| formula | symmetry | case | theory | computed band gap [eV] | experimental value |
|---|---|---|---|---|---|
| MgNbCo2(110) slab | Fm-3m, #225 | 8.4 Å film | HISS | 0.00 | - |
| In2Sb2Se3Te3 | P1, #1 | freestanding sheet, 2 layers | HISS | 0.00 | - |
| Zr2Co2Sn | Cmmm, #65 | - | WC | 0.00 | - |
| Sn5STe4 | R-3m | (11-20) surface, 8.8 Å film | HSE06 hybrid DFT | 0.95 | - |
| AgBr3(10-10) slab | R-3m, #166 | 12.1 Å film | HSE06 hybrid DFT | 1.03 | - |
| Cu2HfSe3 | P21/m | sheet, 1 layer | HSE06+D3(BJ) | 1.19 | - |
| In5AsSb4 | Cm, #8 | - | r2SCAN+D3(BJ)-ATM | 0.00 | - |
| TiIrAu | - | (100)-oriented slab, about 13 Å thick (on the ordered crystal's own axes) | DFT-LDA | 0.00 | - |
| FeCoPt2(010) slab | Cm, #8 | 5.4 Å film | HSE06 hybrid DFT | 0.00 | - |
| zirconium(IV) pyrophosphate | Pnnm, #58 | - | r2SCAN+rVV10 | 4.93 | - |
| In2AlN2As(100) slab | Imm2, #44 | 9.2 Å film | DFT-LDA | 0.43 | - |
| NiPd2Fe | P4/mmm, #123 | - | HSE06 hybrid DFT | 0.00 | - |
| OsBiSe(010) slab | P2_1/c, #14 | 12.8 Å film | HISS | 0.54 | - |
| TiAu | - | (100)-oriented slab, about 14 Å thick | HSE06 hybrid DFT | 0.00 | - |
| Rh3Ni(100) slab | I4/mmm, #139 | 7.4 Å film | HSE06 hybrid DFT | 0.00 | - |
| Pt5Pd3 | P4/mmm, #123 | - | HSEsol | 0.00 | - |
| Na5RuO4 | C2/m, #12 | - | SCAN+rVV10 | 1.56 | - |
| copper indium ditelluride(100) slab | Pmn2_1, #31 | 11.0 Å film | HISS+SOC | 1.37 | bulk CuInTe2 (chalcopyrite, I-42d): band gap = 0.95 eV (298 K) |
| AsSe2 | C2/m, #12 | - | r2SCAN meta-GGA | 0.73 | - |
| KRhF6 | R-3, #148 | - | HSE06 hybrid DFT | 1.94 | - |
| NaAg3ZrSe2S2 | Cmm2, #35 | - | GGA-PBEsol | 1.16 | - |
| Ta2Ni3 | P4/nmm | (110) surface, 4.4 Å film | GGA-PBEsol | 0.00 | - |
| Hf2RhAu3(110) slab | P4mm, #99 | 9.8 Å film | HSE06 hybrid DFT | 0.00 | - |
| MgZnSi2O6(001) slab | C2/c, #15 | 9.9 Å film | HSE06 hybrid DFT | 4.24 | - |
| RbGeF2Cl | P21/m | - | HISS | 5.23 | - |
| Pd3AsSe(100) slab | C2/m, #12 | 15.3 Å film | HSE06 hybrid DFT | 0.00 | - |
| LaYGe3 | Cmcm, #63 | - | HSE06 hybrid DFT | 0.00 | - |
| La2OS2 | - | (010)-oriented slab, about 8 Å thick (on the ordered crystal's own axes) | HSE06 hybrid DFT | 2.95 | - |
| SnGe3Si9C | Cm, #8 | - | GGA-PBEsol | 0.00 | - |
| LiCu2AgCl4 | I-4, #82 | - | HSE06 hybrid DFT | 2.79 | - |
| Au5Zn2Al2 | C2/m | (001) surface, 15.5 Å film | HSE12s | 0.00 | - |
| Ba4As2O(100) slab | I4mm, #107 | 10.1 Å film | HSE06 hybrid DFT | 0.91 | - |